When C₁₀H₁₆N₂O₂ in P1̄, #2 (P = 1.5 GPa) is calculated with HSE06+D3(BJ), the computed energy gap is 4.08 eV.
We ran HSE06+D3(BJ) on Nb2Hf2S7Te in Pm and found that its computed energy gap is 0.00 eV.
We ran HSE06 hybrid DFT on Sc4RuFe in I422 (at 4 GPa) and found that its computed energy gap is 0.00 eV.
When Mo₂VSi₂ in P4/mbm, #127 (under biaxial strain of -2.4% in the (001) plane) is calculated with DFT-LDA, the computed energy gap is 0.00 eV.